DFT-LDA run on W2Ir5Pt [Amm2] finished: density of states N(E) averaged over approximately EF ± 0.4 eV = 0.673 states/eV per atom
DFT-LDA run on MnZnFe4O8 [F-43m], platinum-on-iron substitution, 1 in 8 (remark: doubtful: the cells may be in different spin or electronic states, so their differences needn't come from the stated change) finished: density of states N(E) averaged over approximately EF ± 0.4 eV = 0.906 states/eV per atom, spin polarisation in the vicinity of the Fermi level = -39.37 %, total spin magnetic moment of the cell = 24.04 μB
HISS run on Ag4Sn2Se5 [R-3m] finished: calculated band gap = 0.00 eV
r²SCAN run on Ru3RhAl4 [P4/mmm], cadmium-on-aluminum substitution (next to 4 Rh and 4 Ru), 1 in 16 finished: density of states N(E) averaged over approximately EF ± 0.4 eV = 0.590 states/eV per atom